First-principles data

The recoil ejection of OH from the surface of rearranged form of amorphous HfO2 with F, then modified (added HF: 3.3 per nm²) (1.19 nm² cell, 0 K, initial velocity along the outward normal given to the whole OH unit, which is anchored by 3 O-Hf bonds and whose O sits 3.07 Å below the top atom) was studied in r2SCAN molecular dynamics (remark: not checked against measurements; a learned potential made the glass; the threshold for a recoil of one of its atoms alone could be quite different), where its recoil ejection threshold equals 7.90 eV and its E_th(recoil)/E_removal(frozen atoms) equals 1.18.
Within r2SCAN molecular dynamics, the recoil ejection of F from the surface of AlN(0001) partially F-terminated, 3 F to every 4 top-layer Al (PKA: outermost F with 1 F–Al bond to the surface, direction: outward normal, cell: 1.00 nm², temperature: 0 K) (remark: not checked against measurements; the fragment may still share charge with the slab where its flight was stopped) is found to have a recoil ejection threshold of 7.64 eV and an E_th(recoil)/E_removal(frozen atoms) of 1.09.